First-principles data

When Ga1 In1 P2 (space group Pmc21, orthorhombic) is calculated with DFT-PBE, the theoretical density is 4.351 g/cm3, the average nearest-neighbor distance ⟨dNN⟩ is 2.433 Å, the a is 4.032 Å, the cell parameter along the b axis is 7.018 Å, the c is 6.649 Å and the average nearest-neighbor distance at the 4-coordinate P site is 2.483 Å. We ran PET-OMat-S (machine-learned potential) on In2AlP2As (space group P3m1) (at 1.5 GPa) and found that its volume per atom is 24.8 A^3/atom. We ran DFT-PBEsol on Cs1 O1 Rb1 (space group F-43m, cubic) and found that its low-frequency dielectric constant is 12.9. We ran DFT-PBE on Hg2 Mg1 Se6 Zn3 (space group P31m, trigonal) and found that its harmonic mean of the directional hole effective masses is 0.223 m_0. When Ge5 N8 Si1 (space group Pm, monoclinic) is calculated with PET-OMat-S (machine-learned potential) (remark: without LO-TO splitting), the ω_max(Γ) is 909 cm⁻¹. When As1 Bi4 I1 O4 (space group C2/m, monoclinic) (+1.5% uniaxial strain along [001], other dimensions held) is calculated with r2SCANh, the theoretical electronic band gap is 0.93 eV. When zinc oxide (+3.6% shear strain between [0001] and [11-20]) is calculated with DFT-r2SCAN (remark: doubtful: it includes the strain energy of another functional's geometry), the E_strained − E_unstrained is 1.968 meV/atom. We ran MACE-MPA-0 (machine-learned potential) on Co2 Cu1 Ni1 (space group R3m, rhombohedral) (+1.6% biaxial strain in the (10-10) plane) and found that its volume per atom is 11.4 A^3/atom. We ran DFT-HSE06 on Cd1 La2 Se4 (space group I-42d, tetragonal) and found that its theoretical electronic band gap is 1.93 eV. We ran vdW-DF-cx on Cr1 N2 Ti1 (space group P3m1, trigonal) (+1.5% uniaxial strain along [0001]) and found that its net magnetization is 0.56 μ_B/atom. We ran DFT-PBEsol on Al1 La2 O6 Sc1 (space group I4/m, tetragonal) (+0.5% biaxial strain in the (100) plane) and found that its theoretical minimum direct energy gap is 3.424 eV. We ran DFT-PBE on AuZn2Ga2 (space group Ccc2) (-1.5% biaxial strain in the (010) plane) and found that its E_strained − E_unstrained is 2.300 meV/atom. We ran DFT-r2SCAN on Ag1 Ga4 (space group Ccce, orthorhombic) and found that its volume per atom is 18.5 A^3/atom. We ran HSE06@PBE on Al1 Ga1 N2 (space group Cm, monoclinic) and found that its theoretical electronic band gap is 4.24 eV. When Li2TaPO6 (space group R3) is calculated with revPBE, the formation energy from the elements is -2.09 eV per atom. When B2 N1 Sb1 (space group P-4m2, tetragonal) is calculated with DFT-PBEsol, the theoretical electronic band gap is 0.00 eV. We ran LAK on cubic Laves phase SrPd2 (space group Fd-3m, cubic) and found that its electronic density of states near the Fermi level (within about 0.2 eV) is 0.335 states/eV per atom. When B2 N1 P1 (space group P-6m2, hexagonal) (at 2 GPa) is calculated with PBE+D3(BJ) (remark: without LO-TO splitting), the ω_max(Γ) is 1361 cm⁻¹. When double perovskite Cs2AgInF6 (space group Fm-3m, cubic) (-1.5% uniaxial strain along [001]) is calculated with DFT-PBE, the theoretical electronic band gap is 2.03 eV. When Co1 Hf3 Ni1 Si3 (space group Amm2, orthorhombic) is calculated with DFT-PBE, the longest Hf bond length in the first coordination shell is 3.414 Å. We ran DFT-PBEsol on TiMoN (space group P3m1) and found that its direction-averaged ρλ is 11.30 10⁻¹⁶ Ω m², its ρλ perpendicular to the c-axis is 11.68 10⁻¹⁶ Ω m², its c-axis resistivity–mean free path product is 10.61 10⁻¹⁶ Ω m², its Poisson's ratio (Voigt–Reuss–Hill average) is 0.272, its longitudinal wave velocity of the polycrystalline aggregate is 7.602 km/s and its shear sound speed (polycrystalline) is 4.256 km/s. We ran PBEsol+U on Pb2SnTiO6 (space group Imm2) and found that its harmonic mean of the directional hole effective masses is 0.611 m_0. When Ba2ZrTiO6 (space group P4/mmm) (started as P4/mmm) is calculated with DFT-PBE, the formation energy from the elements is -3.21 eV per atom. We ran DFT-PBEsol on B4 Co1 Fe2 Pd1 (space group Pm, monoclinic) and found that its electronic density of states near the Fermi level (within about 0.2 eV) is 0.492 states/eV per atom, its spin polarisation in the vicinity of the Fermi level is -56.75 % and its maximum local spin moment is 1.005 μB. When AgZn2InTe4 (space group I-42m) is calculated with SevenNet-0 (machine-learned potential), the formation energy from the elements is -0.40 eV per atom. When B4 Co1 Fe3 (space group Imm2, orthorhombic) is calculated with MACE-MPA-0 (machine-learned potential) (remark: without LO-TO splitting), the ω_max(Γ) is 772 cm⁻¹. When Mn1 Ta1 (space group Pmmn, orthorhombic) is calculated with DFT-PBEsol (remark: not the ground state), the net magnetization is 1.17 μ_B/atom. We ran DFT-PBE on Al7 Co1 (space group P2/m, monoclinic) (+3% biaxial strain in the (001) plane) and found that its electronic density of states near the Fermi level (within about 0.2 eV) is 0.458 states/eV per atom. We ran PBEsol+D3(BJ) on Ge2 Hg3 Mg1 Se8 (space group C2, monoclinic) (+1.6% biaxial strain in the (001) plane) and found that its harmonic mean of the directional hole effective masses is 0.126 m_0, its E_strained − E_unstrained is 3.545 meV/atom and its mean in-plane stress (negative in compression) is 1.368 GPa. We ran rev-vdW-DF2 on Al1 In1 Se1 Te1 (space group P3m1, trigonal) (+1.6% biaxial strain in the (0001) plane) and found that its volume per atom is 31.2 A^3/atom. When Ge1 N4 Si1 Zn2 (space group Pc, monoclinic) (+0.5% biaxial strain in the (100) plane) is calculated with HSE06@PBE, the theoretical minimum direct energy gap is 3.843 eV. When NbW3S8 (space group P63/mmc) is calculated with PBE+D3(BJ), the volume per atom is 17.6 A^3/atom.